Compound & System & Method & Remark & s-like net spin within the atom's PAW radius [electrons] & n$_{p}$↑ − n$_{p}$↓ within the atomic PAW sphere [electrons] \\
\hline
InGaZnO$_{4}$ (amorphous) & O atom (neighbours Zn at 1.97 Å (which has 3 O), Ga at 1.98 Å (5 O), Ga at 2.02 Å (5 O), In at 2.07 Å (5 O); 2.6 Å from the defect) at an O vacancy (charge +1; the missing O was bonded to 3 In and 1 Zn; nearest metals Zn at 1.8 Å, In at 2.2 Å, In at 2.4 Å, In at 2.5 Å and Zn at 3.0 Å) & LAK on r²SCAN geometries & a learned potential made the glass; this form is never the stable one in HSE06 & 0.005 & 0.042 \\